Computed values

oxidation by H₂O₂ in water of the Ge–Si bond in SiGe under native oxide (modeled as a Ge(OSiH₃)(SiH₃)₂-SiH₃ cluster), 3 extra explicit H2O, [etchant] = 1 M, multistep oxidation pathway by r2SCAN-D4/SMD//B3LYP-D4 (remark: this method missed its lab check; in ωB97M-V/SMD it lies below a neighboring minimum, so is no barrier from that side) => Gibbs energy of the first transition state relative to the separated reactants (Si-O forms and H transfer, 25 °C) 55.7 kJ/mol
silicon–oxygen bond hydrolysis by H2O(l) in hydrogen silsesquioxane modeled as the SiH₂(OH)–OSiH₃ cluster, pure water, 3 explicit water molecules added, via the associative pathway by ωB97M-V/SMD//B3LYP-D4 (remark: this method missed its lab check; in ωB97M-V/SMD it lies below a neighboring minimum, so is no barrier from that side) => Gibbs energy of the first transition state relative to the separated reactants (Si-O forms and 2 H transfers, 25 °C) 79.2 kJ/mol, Gibbs energy of the second transition state relative to the separated reactants (Si-O breaks and H transfer, 25 °C) 79.1 kJ/mol
oxidation of the Ge–Si bond in the SiGe cluster model GeH₃-SiH₃ by H₂O₂ in aqueous solution, 3 extra explicit H2O, [etchant] = 1 M, multistep oxidation pathway by LC-ωPBE-D3(BJ)/SMD//B3LYP-D4 (remark: this method missed its lab check; in ωB97M-V/SMD it lies below a neighboring minimum, so is no barrier from that side) => Gibbs energy of the first transition state relative to the separated reactants (Si-O forms and 2 H transfers, 25 °C) 101.8 kJ/mol
wet-etch step in which aqueous HF and H₃O⁺ together break the Ge-O bond of the SiGe oxide model GeF₃-OSiH₃, 1 M pre-complexed etchant, +3 explicit H2O, associative route by PBE0-D3(BJ)/SMD//B3LYP-D4 (remark: this method missed its lab check; no saddle was found, so a constrained structure stands in for it; in ωB97M-V/SMD it lies below a neighboring minimum, so is no barrier from that side) => Gibbs energy of the first transition state relative to the separated reactants (Ge-F forms and H transfer, 25 °C) 34.8 kJ/mol
silicon–oxygen bond hydrolysis by H2O(l) in hydrogen silsesquioxane modeled as the SiH₃–OSiH₃ cluster, pure water, 3 explicit water molecules added, via the associative pathway by LC-ωPBE-D3(BJ)/SMD//B3LYP-D4 (remark: this method missed its lab check; in ωB97M-V/SMD it lies below a neighboring minimum, so is no barrier from that side) => Gibbs energy of the first transition state relative to the separated reactants (Si-O forms and 2 H transfers, 25 °C) 83.7 kJ/mol, Gibbs energy of the second transition state relative to the separated reactants (Si-O breaks and 2 H transfers, 25 °C) 82.6 kJ/mol
Ga–O bond rupture by aqueous HCl attack on gallium silicate modeled as the [Ga(OH)₃–OSi(OH)₃]⁻ cluster, microsolvated by 3 additional H2O, c(preassociated etchant) = 1 mol/L, entering ligand first adds to the metal center by ωB97M-V/SMD//B3LYP-D4 (remark: this method missed its lab check; the vibrations don't confirm a saddle; includes the metal's uptake of water; the metal may hold too few waters; forms with a further bridge, which can be much lower, were left out) => Gibbs energy of the first transition state relative to the separated reactants (Ga-Cl forms, 25 °C) -19.1 kJ/mol
HF-induced Ge-Ge bond breaking in GeHF₂-GeH₃ (a germanium cluster model) in water, explicit solvation by 3 further H2O, 1 mol dm⁻³ etchant, by an associative mechanism by ωB97M-V/SMD//B3LYP-D4 (remark: this method missed its lab check; in ωB97M-V/SMD it lies below a neighboring minimum, so is no barrier from that side) => Gibbs energy of the first transition state relative to the separated reactants (Ge-F forms and H transfer, 25 °C) 27.1 kJ/mol, Gibbs energy of the third transition state relative to the separated reactants (H transfer, 25 °C) 153.3 kJ/mol
HF₂⁻-induced splitting of the Si–N bond of the water-solvated silicon nitride cluster SiF₃-NHSi(OH)₃, explicit solvation by 3 further H2O, 1 mol dm⁻³ etchant, by an associative mechanism by PBE0-D3(BJ)/SMD//B3LYP-D4 (remark: this method missed its lab check; the vibrations don't confirm a saddle) => Gibbs energy of the first transition state relative to the separated reactants (Si-F forms and H transfer, 25 °C) 15.1 kJ/mol
wet-etch step in which aqueous HF₂⁻ cleaves SiHF₂-H at the Si-H bond, explicit solvation by 3 further H2O, 1 mol dm⁻³ etchant, by an associative mechanism by ωB97M-V/SMD//B3LYP-D4 (remark: this method missed its lab check; no saddle was found, so a constrained structure stands in for it; in ωB97M-V/SMD it lies below a neighboring minimum, so is no barrier from that side) => Gibbs energy of the first transition state relative to the separated reactants (Si-F forms, 25 °C) 25.3 kJ/mol
aqueous cleavage of the Ge-Ge bond of GeH2(GeH3)-GeH3 (a cluster model of germanium) by water (helped by F⁻), adduct-free direct pathway, 1 M etchant, 3 added explicit waters by ωB97M-V/C-PCM//B3LYP-D4 (remark: this method missed its lab check; no saddle was found, so a constrained structure stands in for it) => Gibbs energy of the first transition state relative to the separated reactants (Ge-O forms, Ge-Ge breaks and H transfer, 25 °C) 137.9 kJ/mol
Si-Ge bond oxidation in SiGe (modeled as a SiH₂(OH)-Ge(SiH₃)₃ cluster) by peracetic acid (PAA) in aqueous solution, 3 extra explicit H2O, [etchant] = 1 M, multistep oxidation pathway by ωB97M-V/C-PCM//B3LYP-D4 (remark: this method missed its lab check; in ωB97M-V/SMD it lies below a neighboring minimum, so is no barrier from that side) => Gibbs energy of the first transition state relative to the separated reactants (Si-O forms and H transfer, 25 °C) 78.7 kJ/mol
the aqueous cleavage of the In-N bond of InCl2(H2O)-NH2 (a cluster model of InN) by HBr, 3 further explicit waters, etchant at 1 mol/L, its parts already together, a path on which the metal first binds the new group by ωB97M-V/SMD//B3LYP-D4 (remark: this method missed its lab check; the vibrations don't confirm a saddle; includes the metal's uptake of water; the metal may hold too few waters) => Gibbs energy of the first transition state relative to the separated reactants (In-Br forms, 25 °C) -32.3 kJ/mol
GeH(GeH₃)(OH)-H + HO₂⁻ reaction (aqueous Ge–H oxidation, Ge cluster model), 3 extra explicit H2O, [etchant] = 1 M, multistep oxidation pathway by PBE0-D3(BJ)/SMD//B3LYP-D4 (remark: this method missed its lab check; no saddle was found, so a constrained structure stands in for it) => Gibbs energy of the first transition state relative to the separated reactants (Ge-O forms, 25 °C) 24.8 kJ/mol
aqueous Si–O bond cleavage by H2O, assisted by H₃PO₄, in the low-k organosilicate model cluster Si(OSiH₃)₂(CH₃)-OSiH₃, explicit solvation by 3 further H2O, 1 mol dm⁻³ etchant, by an associative mechanism by LC-ωPBE-D3(BJ)/SMD//B3LYP-D4 (remark: this method missed its lab check; in ωB97M-V/SMD it lies below a neighboring minimum, so is no barrier from that side) => Gibbs energy of the first transition state relative to the separated reactants (Si-O forms and 2 H transfers, 25 °C) 97.0 kJ/mol
the aqueous oxidation of the Si-Si bond of SiHF2-SiH3 (a cluster model of silicon) by peracetic acid, 3 further explicit waters, etchant at 1 mol/L, multistep oxidation by ωB97M-V/SMD//B3LYP-D4 (remark: this method missed its lab check; in ωB97M-V/SMD it lies below a neighboring minimum, so is no barrier from that side) => Gibbs energy of the first transition state relative to the separated reactants (Si-O forms and H transfer, 25 °C) 29.3 kJ/mol
aqueous GeH(OH)₂-SiH₃ + HF reaction (Ge–Si cleavage, SiGe cluster model), explicit solvation by 3 further H2O, 1 mol dm⁻³ etchant, by an associative mechanism by LC-ωPBE-D3(BJ)/SMD//B3LYP-D4 (remark: this method missed its lab check; in ωB97M-V/SMD it lies below a neighboring minimum, so is no barrier from that side) => Gibbs energy of the first transition state relative to the separated reactants (Ge-F forms and 2 H transfers, 25 °C) 47.8 kJ/mol, Gibbs energy of the third transition state relative to the separated reactants (2 H transfers, 25 °C) 157.9 kJ/mol
the aqueous cleavage of the Si-Br bond of SiH2(SiH3)-Br (a cluster model of silicon after a halogen's etch) by F⁻, 3 further explicit waters, etchant at 1 mol/L, associative path by ωB97M-V/SMD//B3LYP-D4 (remark: this method missed its lab check; no saddle was found, so a constrained structure stands in for it) => Gibbs energy of the first transition state relative to the separated reactants (Si-F forms, 25 °C) 30.7 kJ/mol, Gibbs energy of the second transition state relative to the separated reactants (Si-Br breaks, 25 °C) -13.5 kJ/mol
Ge-Ge scission by H2O(l) (Ge model cluster: Ge(GeH₃)₂(OH)-GeH₃), pure water, 3 explicit water molecules added, direct reaction, no adduct formed by r2SCAN-D4/SMD//B3LYP-D4 (remark: this method missed its lab check; no saddle was found, so a constrained structure stands in for it) => Gibbs energy of the first transition state relative to the separated reactants (Ge-O forms and Ge-Ge breaks, 25 °C) 141.9 kJ/mol
the aqueous oxidation of the Ge-Ge bond of Ge(GeH3)(OH)2-GeH3 (a cluster model of germanium) by peracetic acid with HF, 3 further explicit waters, etchant at 1 mol/L, its parts already together, multistep oxidation by ωB97M-V/SMD//B3LYP-D4 (remark: this method missed its lab check; no saddle was found, so a constrained structure stands in for it) => Gibbs energy of the first transition state relative to the separated reactants (Ge-O forms, 25 °C) 55.3 kJ/mol
breaking of the Sn-O bond in a cluster model of SnO₂, Sn(OH)₃-OSn(OH)₃, on reaction with F⁻ in the aqueous phase, no further explicit waters, etchant at 1 mol/L, a path on which the metal first binds the new group by r2SCAN-D4/SMD//B3LYP-D4 (remark: this method missed its lab check; in ωB97M-V/SMD it lies below a neighboring minimum, so is no barrier from that side; includes the metal's uptake of water; the metal may hold too few waters; with so few waters the separated reactants lie too high, so the etchant seems too reactive; forms with a further bridge, which can be much lower, were left out) => Gibbs energy of the first transition state relative to the separated reactants (Sn-F forms, 25 °C) -62.0 kJ/mol
Ge-Sn bond-breaking step in wet etching of GeSn (modeled by the Ge(OH)₃-SnH₃ cluster) by liquid water, pure water, 3 explicit water molecules added, via the associative pathway by PBE0-D3(BJ)/SMD//B3LYP-D4 (remark: this method missed its lab check; in ωB97M-V/SMD it lies below a neighboring minimum, so is no barrier from that side) => Gibbs energy of the first transition state relative to the separated reactants (Ge-O forms and 2 H transfers, 25 °C) 80.9 kJ/mol
aqueous-phase acidic Si–F hydrolysis with H₃O⁺ in a SiH(SiH₃)₂–F cluster representing silicon after halogen etching, explicit solvation by 3 further H2O, 1 mol dm⁻³ etchant, by an associative mechanism by r2SCAN-D4/SMD//B3LYP-D4 (remark: this method missed its lab check; no saddle was found, so a constrained structure stands in for it; probably too high, as the hydronium must stay beside the bond) => Gibbs energy of the first transition state relative to the separated reactants (Si-O forms, 25 °C) 74.3 kJ/mol
the aqueous cleavage of the Ge-Si bond of Ge(OSiH3)3-SiH3 (a cluster model of SiGe under its native oxide) by F⁻, 3 further explicit waters, etchant at 1 mol/L, associative path by ωB97M-V/SMD//B3LYP-D4 (remark: this method missed its lab check; no saddle was found, so a constrained structure stands in for it; in ωB97M-V/SMD it lies below a neighboring minimum, so is no barrier from that side) => Gibbs energy of the first transition state relative to the separated reactants (Ge-F forms, 25 °C) 27.9 kJ/mol
wet-chemical step in which aqueous OH⁻ breaks the Si-F bond on post-halogen-etch silicon (modeled as the cluster SiH(SiH₃)₂-F), explicit solvation by 3 further H2O, 1 mol dm⁻³ etchant, by an associative mechanism by r2SCAN-D4/SMD//B3LYP-D4 (remark: this method missed its lab check; in ωB97M-V/SMD it lies below a neighboring minimum, so is no barrier from that side) => Gibbs energy of the first transition state relative to the separated reactants (Si-O forms and 2 H transfers, 25 °C) 26.9 kJ/mol